Calculations on orthorhombic MgCdS2 (space group No. 26) with HSE06 yield a theoretical Eg^dir of 3.30 eV.